Simulation summary

## Na2LiBiBr6 (space group R3, no. 146)
r2SCAN+rVV10 results
average Bader charge of Na: 0.87 e
average Bader charge of Li: 0.91 e
average Bader charge of Bi: 1.51 e
average Bader charge of Br: -0.70 e

## Pd3Bi2Te2 (space group C2/m, no. 12)
r²SCAN results
average Bader charge of Pd: -0.32 e
average Bader charge of Bi: 0.55 e
average Bader charge of Te: -0.08 e

## HfP2 (space group Pnma)
r²SCAN results
average Bader charge of Hf: 1.85 e
average Bader charge of P: -0.93 e

## Cu3ZnGa (space group Cmcm, no. 63)
r²SCAN results
average Bader charge of Cu: -0.12 e
average Bader charge of Zn: 0.19 e
average Bader charge of Ga: 0.16 e

## fluorite-type lanthanum dihydride
r²SCAN results
average Bader charge of La: 1.58 e
average Bader charge of H: -0.79 e

## Cs4AgBr2Cl (space group P2/m, no. 10)
r2SCAN+rVV10 results
average Bader charge of Cs: 0.81 e
average Bader charge of Ag: -0.70 e
average Bader charge of Br: -0.84 e
average Bader charge of Cl: -0.87 e

## RhZn2Al (space group I-4m2, no. 119)
r²SCAN results
average Bader charge of Rh: -1.53 e
average Bader charge of Zn: -0.01 e
average Bader charge of Al: 1.56 e

## CsCuAlF6 (space group Imma, no. 74)
r2SCAN+U results
average Bader charge of Cs: 0.95 e
average Bader charge of Cu: 1.48 e
average Bader charge of Al: 2.64 e
average Bader charge of F: -0.85 e